Simulation summary

formula	space group	system	theory	result
CdIn10GeTe12Se6	P1	-	r2SCAN+rVV10	atomic volume 33.5 Å³ per atom
Al$_{2}$FeLi$_{3}$O$_{6}$	C2/m, no. 12	neutral O vacancy, O-rich regime	r2SCAN+U	E$_{f}$ 5.45 eV
GeSe$_{4}$Zn$_{2}$	I$\bar{4}$, no. 82	-	r2SCAN+rVV10	calculated bandgap 1.50 eV
Hf$_{7}$N$_{10}$Sc	Pm, no. 6	-	r²SCAN	shear modulus 120 GPa; tensile modulus 296 GPa